Calculated properties

Calculations on a surface Hf atom (bonded to 5 O, and to Cl of the adsorbate; 0.6 Å below the adsorbate-free surface's top heavy atom) beside intact adsorbed ZrCl4 on pristine (001) facet of m-HfO2 (coverage 0.95 per nm²) with PBEsol ΔSCF on r2SCAN+rVV10 geometries (remark: its lab check passed, but had no case like this; the surface is metastable, as it has a lower form; partly dissociated, with a bond stretched by over 18%; a bond of the surface opens; less sure for a transition metal in a compound) yield a hafnium 4f7/2 core-electron binding energy shift (ΔCEBE) from the same level in the substrate of 0.21 eV.